[r2SCAN] chromium manganese germanide (Cr2MnGe) (I-4m2): largest atomic moment = 3.30 μB, magnetisation = 0.63 T, size of the spin polarisation at Fermi level = 68 %